DFT results

Crystal, System, Method, Remark, Principal ²⁹Si hyperfine value (smallest in size) [MHz], Principal ²⁹Si hyperfine value (middle in size) [MHz], Principal ²⁹Si hyperfine value (largest in size) [MHz]
silicon (Si), "nitrogen–aluminum defect pair (N_Si–Al_Si), charge -1, spin 1/2, about Cs symmetry, nucleus: Si with 4 Si at 2.35 to 2.36 Å, 3.77 Å from the atom with the most spin", HSE06 hybrid DFT, the isotropic part lacks core polarization, -27.7, -29.0, -38.6